DFT results

optB88-vdW gives a (100)-oriented Sr4CaS5 surface in I4/mmm, tetragonal (d_slab = 4.2 Å) an electron affinity of 2.29 eV.
GGA-PBEsol predicts that the (010) surface of RbHg2InTe4 in I222 (4.4 Å film) has an electron affinity of 3.22 eV.
optB88-vdW predicts that a (010)-oriented AgZnInSe3 surface in Cm, monoclinic (d_slab = 8.3 Å) has an IP of 5.75 eV.
r2SCAN meta-GGA predicts that a (100)-oriented SrPtZn surface in P4/nmm, tetragonal (d_slab = 6.5 Å) has an electronic DOS in a window of about ±0.2 eV centered on the Fermi energy of 0.261 states/eV per atom.
r2SCAN meta-GGA gives Ba2CaTi3F18 in Immm, orthorhombic (remark: doubtful) an electron effective mass of 9.04 m₀.
HSE06 hybrid DFT gives Ca4Al3GaAs4O4 in Cm, monoclinic a formation energy of -1.90 eV/atom.
HSE06 hybrid DFT predicts that the (010) surface of ZrMnP in Pnma (7.2 Å film) (remark: doubtful) has a workfunction of 3.89 eV.
r2SCAN meta-GGA gives the point defect Ir_{i}^{0} in Mg3Y3IrPt2 in P31m, trigonal (27-atom supercell) a largest atomic shift in the host crystal of 0.634 Å.